Calculated properties

DFT-r2SCAN run on anatase titanium(IV) oxide (space group No. 141), nitrogen at the oxygen position (N_O), spin state with total moment 1 μB for defect charge +6 and 0 μB for defect charge +5, metastable form of the defect at charge +6 (remark: it has rearranged away from the named sites; one charge is never the lowest (negative U); an unsure charge correction; one charge would lose its carrier to a band; the host also self-traps holes; such energies were too low in their lab check) finished: vertical photoionization energy for hole emission from charge state +6 = 0.91 eV
DFT-r2SCAN run on monoclinic hafnium(IV) oxide, tungsten–hydrogen complex (W_Hf–H_i), net spin moment: 1 μB for charge 0, 2 μB for charge -1 (remark: such energies were too low in their lab check) finished: E_opt (vertical), electron photoionization to the conduction band from charge -1 = 1.90 eV